First-principles data

formula  case  theory  result
TS for the homogeneous vapor-phase exchange of ligands that converts RuOF4 and Al(CH3)2Cl into RuOClF3 and Al(CH3)2F  singlet channel, step 2 out of 2  ωB97X-D3(BJ)  Ru-F distance (bond that the reaction breaks) 2.15 Å; Ru-F Mayer bond order (bond that the reaction breaks) 0.36; Al-Cl distance (bond that the reaction breaks) 2.87 Å; Al-Cl Mayer bond order (bond that the reaction breaks) 0.17; Ru-Cl distance (bond that the reaction forms) 2.29 Å; Ru-Cl Mayer bond order (bond that the reaction forms) 0.97
transition state for the gas-phase protolysis reaction RuO(NH2)2F2 + NH3 → RuO(NH2)3F + HF  along the singlet reaction coordinate  ωB97X-V  Ru-F distance (breaking bond) 2.46 Å; Ru-F Mayer bond order (breaking bond) 0.29; H-N distance (breaking bond) 1.19 Å; H-N Mayer bond order (breaking bond) 0.59; Ru-N distance (forming bond) 2.05 Å; Ru-N Mayer bond order (forming bond) 0.73